Computed values

Compound & Space group & System & Functional & Remark & Result \\
\hline
hydrogen interstitial defect in a-In-Ga-O, In/Ga = 1/2 & - & structure 4, 180 atoms per cell, E_F = E_C, μ = ½E(H₂) & HSE06 & a learned potential made the glass; not checked against measurements & min. E_f over sites (charge state +1) -1.07 eV; minimum E_form over sites (q = -1, non-hydride structures omitted at q = -1) 0.55 eV \\
amorphous In-Ga-Zn-O (In:Ga:Zn = 1:3:6) & - & O atom (bonded to 2 Ga and 1 Zn; 3.51 Å from the defect) at interstitial H (charge +1; as a hydroxyl; nearest metals Zn at 2.4 Å, Zn at 2.5 Å, Zn at 2.5 Å, Zn at 2.6 Å and Ga at 2.8 Å) & r2SCAN & such values missed their lab check; a learned potential made the glass & nuclear quadrupole coupling constant C_Q of ¹⁷O 4.89 MHz; η (EFG) 0.67 \\
MoO(OH)Cl₂(a) + H(a) → MoOCl₂(a) + H₂O(a) step on a β-Mo₂N(001) slab with both Mo and N in the terminating layer & - & - & rev-vdW-DF2 & - & breaking Mo-O bond distance at the TS 3.43 angstrom; transition-state O–H distance for the bond being formed 1.34 angstrom; magnitude of the TS imaginary frequency with the slab atoms held fixed 1286 cm^-1; total net Bader charge of the adsorbed species in the TS geometry -1.51 e; E_ZPE(TS) − E_ZPE(IS) -0.09 eV \\
nitrogen incorporated in place of oxygen in an amorphous oxide of In, Ga and Zn in the atomic ratio 2:1:1 & - & on a host O site, original nearest neighbours Ga (1.83 Å), Ga (1.88 Å) and In (2.12 Å) & HISS & a learned potential made the glass; not checked against measurements, and a related check on crystals missed; a single hole may be bound too weakly; one site in one model & (+/0) defect level below the bottom of the conduction band 1.16 eV; (0/-) defect level below the bottom of the conduction band 0.98 eV; (+/0) defect level above the top of the valence band 2.07 eV; (0/-) defect level above the top of the valence band 2.25 eV \\
the reaction CH2CCHCCH* → CH2CCHC* + CH* on Ni/Si-terminated NiSi(010) (axes b < a < c) & - & - & RPBE//rev-vdW-DF2 & - & activation energy (E_a) relative to the adsorbed reactant state 1.62 eV; apparent activation energy relative to the gas-phase reactant -1.45 eV \\
elementary step CCHCHC(CH)CHC* + * → CCHCHCCHC* + CH* on Ru(0001) & - & - & rev-vdW-DF2 & not checked against measurements & reaction energy relative to isolated adsorbed species, without coadsorbate interactions -0.44 eV \\
clean Si-Co-Si trilayer-terminated CoSi₂(111) & - & F atom (bonded to C; one of 2 alike) of intact adsorbed CF2, surface coverage 0.91 nm⁻² & RPBE ΔSCF on r2SCAN+rVV10 geometries & not checked against measurements; at best metastable, as a reacted form is lower & F 1s BE shift (after adding the work function of the surface without adsorbates, reference: F attached to C in CF₂ vapor) -4.66 eV \\
fragmentation of surface-bound CNH₂ into surface-bound NH₂ and a carbon adatom on the silicon-terminated (011) face of MnP-type RhSi (axes chosen so that b < a < c) & - & - & r2SCAN+rVV10//rev-vdW-DF2 & the same calculation in rev-vdW-DF2 missed its lab check & activation energy (E_a) relative to the adsorbed reactant state 1.44 eV \\
D022 Al3Ti(112) / 7.3 O atoms per nm² / D022 Al3Ti(112) junction & - & stack given from the bottom upwards, close-packed rows parallel, two leads in alignment & LDA + Landauer transport & the same calculation in r2SCAN missed its lab check on sharp joins of pure metals; an idealized interface; its magnetic state is unsure; a lower structure may exist & spin-up channel area-specific resistance 3.48 fΩ m²; spin-down resistance-area product 3.48 fΩ m² \\
gaseous InMe2(nPr)⁻ & - & doublet, anion of: dimethyl(propyl)indium & ωB97X-D3(BJ) & - & In partial atomic charge (Hirshfeld) 0.10 e; Hirshfeld charge per methyl ligand -0.36 e; Hirshfeld charge on the propyl ligand -0.38 e; Hirshfeld ρ_s(In) 0.74; Hirshfeld spin population of each methyl group bound to the central atom 0.08; Hirshfeld spin population on the propyl ligand 0.09 \\
amorphous Al2O3 & - & reaction Al-O + HF → Al-F + H-O of one molecule with one Al-O bond, at one 1.74 Å bond picked as typical, with the attacked Al bonded to 4 O, and the leaving O to 3 Al at angles of 114° and 116° to the bond, before the molecule comes & r2SCAN+rVV10 & a learned potential made the glass & net charge on the attacked Al by Bader partitioning 2.48 e; AIM charge on the departing oxygen atom -1.67 e \\
SiGe (F-43m) with 6.25% of the Ge atoms replaced by Sn (1.5×10²¹ cm⁻³) & - & chemically ordered alloy, periodic neutral impurities, r2SCAN lattice of the undoped host, spin-orbit coupling neglected & HSE06 on r2SCAN geometries & not checked against measurements & number of free charge carriers in the host bands per impurity atom 0.00; calculated E_C − E_V of the undoped host 1.091 eV; calculated HOMO–LUMO gap of the doped supercell over the sampled k-points 1.049 eV \\
amorphous Al₂O₃ film on amorphous In₃GaZn₂O₈ & - & Al atom (bonded to 5 O at 1.77 to 1.96 Å; 5.3 Å into the amorphous Al2O3 from the interface) in a stack & HSE06 ΔSCF & atoms' shifts narrowly missed their lab check; one small model of the interface; the frozen core made Al's shifts 12% off in test molecules & aluminum 2p binding energy minus its average over the interior of the amorphous Al₂O₃ layer -0.36 eV \\
2H-tungsten diselenide & - & Cd replacing W (Cd(W)) & r2SCAN+rVV10 & the spin is unsure & number of unpaired electrons in the +1 charge state 1; number of unpaired electrons in the 0 charge state 0.0; number of unpaired electrons in the -1 charge state 1; m_loc(Cd), q = +1, PAW-sphere projection 0.02 μ_B; m_loc(Cd), q = -1, PAW-sphere projection 0.01 μ_B \\
Ba-substituted Pbca Hf₀.₅Zr₀.₅O₂ (antipolar orthorhombic), Ba/(all cations) = 9.38%, compensating O vacancy site fraction = 4.69% & - & fully relaxed, single Zr₁₅Hf₁₄Ba₃O₆₁ SQS & r2SCAN+rVV10 & - & cell volume per cation 34.47 Å³ \\
P42/nmc tetragonal ZrO₂ containing 6.25% yttrium and 6.25% tantalum on the metal sites & - & epitaxially strained to the (001) plane of the polar phase at 0% biaxial strain, in its own lowest-energy orientation, single Zr₂₈Y₂Ta₂O₆₄ SQS & r2SCAN+rVV10 & not checked against measurements & shortest edge length of the pseudo-cubic unit cell 5.069 angstrom; length of the middle pseudocubic axis 5.090 angstrom; max(a_pc, b_pc, c_pc) 5.274 angstrom \\
monoclinic ZrO₂, space group P21/c, doped with antimony (18.8% of cation sites) and containing 4.69% compensating oxygen vacancies & - & fully relaxed, single Zr₂₆Sb₆O₆₁ SQS & r2SCAN+rVV10 & not checked against measurements & bulk modulus (Voigt–Reuss–Hill average) 166 GPa; shear modulus (Voigt–Reuss–Hill average) 71 GPa \\
decomposition of adsorbed Rh(CH₃NC(CH₃)NCH₂)(CO)₂ to adsorbed Rh(CO)₂ and CH₃NC(CH₃)NCH₂ species on the Al/Rh-terminated (110) surface of RhAl & - & - & optB88-vdW//rev-vdW-DF2 & this method puts whole depositions too far uphill & reaction energy relative to isolated adsorbed species, without coadsorbate interactions -0.69 eV \\
hydrogen interstitial defect in a-Ga-Zn-O, Ga/Zn = 5/1 & - & N = 174 atoms, sample 1 & HISS + transition-state theory with r2SCAN prefactors & a learned potential made the glass; the activation energy is too high, to judge by measurements & log10 D (cm²/s) at 100 °C, E_F at the CBM, with trapping in charge state -1 -24.2; log10 D (cm²/s) at 200 °C, E_F at the CBM, with trapping in charge state -1 -19.2; log10 D (cm²/s) at 300 °C, E_F at the CBM, with trapping in charge state -1 -16.0; log10 D (cm²/s) at 400 °C, E_F at the CBM, with trapping in charge state -1 -13.7 \\
Sn(OMe)4 adsorbed on bare Cu(111) & - & coverage 1.14 per nm², intact & r2SCAN+rVV10 & partly dissociated, with a bond stretched by over 18% & energy cost of deforming the surface to its adsorbed geometry 0.27 eV; deformation energy of the adsorbate 2.71 eV; adsorbate-surface interaction energy relative to the deformed fragments -5.90 eV; E_ads,nl (nonlocal dispersion part of the adsorption energy) -0.85 eV \\
Y₂MgGe₂ & P4/mbm & r²SCAN geometry & LAK & - & ρ₀λ product along a (constant mean free path approximation) 46.0 ×10⁻¹⁶ Ω m²; c-axis ρ₀λ figure of merit in the constant-mean-free-path approximation 23.7 ×10⁻¹⁶ Ω m²; product of bulk resistivity and electron mean free path ρ_0λ (constant λ, conductivity averaged over directions) 35.0 ×10⁻¹⁶ Ω m² \\
(111) surface of cubic bixbyite In₂O₃, initially clean, following adsorption of 6.8 HBr nm⁻² & - & 1.78 nm^2 surface supercell & r2SCAN+rVV10 & a rebuilt layer, which a real surface needn't reach & Bader charge before modification (mean), lifted surface O bonded to 1 added H -1.26 e; post-modification mean Bader charge, lifted surface O bonded to 1 added H -1.27 e; mean intact O–In back-bond length prior to modification for a raised surface O atom that binds 1 added H 2.146 angstrom; average length of the intact O–In back bonds after surface modification (lifted surface O bonded to 1 added H) 2.124 angstrom \\
substrate-free 1L black phosphorus (phosphorene) with one adsorbed N atom & - & - & HSE06 & the same atoms are lower as another defect; such sites, shapes and spins missed their lab check & Δz of N above the outermost atomic plane (q = 0) 0.67 angstrom; net atomic charge of N from Bader analysis, charge state 0 -1.98 e; net spin magnetic moment (q = -1) 0.0 μ_B; d_NN(N–P), q = -1 1.60 angstrom; Δz of N above the outermost atomic plane (q = -1) 0.88 angstrom; net atomic charge of N from Bader analysis, charge state -1 -2.08 e \\
ordered Hf₀.₅Zr₀.₅O₂ & Pc & Cu replacing Hf (Cu(Hf)), μ_tot(q = 0) = 3 μB, μ_tot(q = -1) = 2 μB & DD-r2SCAN & the same atoms are lower as another defect; the spin is unsure; such values missed their lab check & emission FWHM at 0 K for electron capture in charge state 0 0.49 eV \\
unmodified ZrO₂(-111) in the monoclinic phase & - & ordered monolayer of the carboxylic acid C7H6O2 (R-COOH → RCOO* + H*, R = phenyl, H* on a surface anion), 4.51 × 10¹⁴ molecules/cm², 2 per cell & BEEF-vdW on rev-vdW-DF2 geometries & not checked against measurements & energy change per molecule on reaction of the gas with the uncoated surface (negative if energy is released) -1.79 eV \\
wurtzite gallium nitride & P6₃mc & Fe interstitial defect (Feᵢ), charge +2, spin 2, about Cs symmetry, nucleus: Ga with 4 N at 1.85 to 2.07 Å and 1 Fe at 2.40 Å, 2.4 Å from the atom with the most spin, mean of 2 alike & DD-PBE0 on HSE06 geometries & the isotropic part lacks core polarization & ⁶⁹Ga isotropic hyperfine coupling -19.5 MHz; anisotropic part (A∥ − a_iso)/2 of the ⁶⁹Ga hyperfine interaction 0.97 MHz \\
AlCl2 adsorbed on Al-terminated Al3Ta(110) & - & - & optB88-vdW//rev-vdW-DF2 & the same calculation in rev-vdW-DF2 missed its lab check & formation energy E_f with respect to solid aluminum and gaseous HCl and H₂ -3.40 eV \\
Si & Fd-3m & recoiling Si atom, bonded to 4 Si, 144-atom cell at 0 K, kicked along [-0.04 -0.73 1], 35° from pointing at a bonded neighbour, on a line that passes 0.6 Å from the Si atom 3.8 Å ahead & r2SCAN molecular dynamics & - & maximum kinetic energy of any atom other than the PKA at a recoil energy of 6.91 eV 2.7 eV; maximum kinetic energy of any atom other than the PKA at a recoil energy of 8.29 eV 2.5 eV; maximum kinetic energy of any atom other than the PKA at a recoil energy of 9.95 eV 2.6 eV; maximum kinetic energy of any atom other than the PKA at a recoil energy of 11.9 eV 3.0 eV; maximum kinetic energy of any atom other than the PKA at a recoil energy of 14.3 eV 3.5 eV; maximum kinetic energy of any atom other than the PKA at a recoil energy of 17.2 eV 3.9 eV \\
clean Co(0001) & - & HfCl4 adsorbed on a full inhibitor layer of (dimethylamino)trimethylsilane (bound by SiMe3(NMe2) → SiC5H14N* + ½ H2; 2.0 per nm²), less one molecule per cell,, 1.47 nm² supercell, gas pressure 10 Pa & transition-state theory on rev-vdW-DF2//r2SCAN+rVV10 & not checked against measurements; with estimated vibrations & log10 of the equilibrium fractional coverage by the intact molecule at 250 °C, ignoring reactions 0.0 \\
free pair of neutral manganese and barium atoms & - & ΔE = E_pair − ΣE_atom, lowest electronic state identified & scalar-relativistic MP2 & not checked against measurements; less sure, as one determinant describes the pair poorly & interaction potential at an internuclear distance of 2.2 Å 3.121 eV \\
polar o-ZrO₂ with 3.12% of the cations replaced by Sr and 1.56% of the O sites left vacant as compensation & - & -3% biaxially strained (001) film, disorder represented by a single Zr₃₁SrO₆₃ SQS, concerted polarization flip along the tetragonal pathway & PBEsol & not checked against measurements & activation barrier for ferroelectric switching 37.6 meV per formula unit; ΔE between final and initial polarization states, E_final − E_initial, with dopants kept on their original sites 30.7 meV per formula unit; ferroelectric polarization P_s along c, half of the total reversal 2P_s 55.5 μC/cm2 \\
low-density a-InGaZnO₄ model with ρ = 5.24 g·cm⁻³ & - & Zn atom (neighbours O at 1.96, 1.98 and 1.98 Å; nearest metal Zn at 2.94 Å; 1.77 Å from the defect) at an O vacancy (charge +1; the missing O was bonded to 2 Ga and 1 Zn; nearest metals Zn at 1.8 Å, Ga at 1.8 Å, Ga at 2.8 Å, Ga at 3.7 Å and In at 3.9 Å) & LAK on r2SCAN geometries & a learned potential made the glass; this form is never the stable one in HSE06 & spin-up minus spin-down s-electron count in the atomic PAW sphere 0.018 electrons; spin-up minus spin-down p occupancy of the atom's PAW sphere 0.021 electrons; d-projected spin population within the atomic PAW sphere 0.014 electrons \\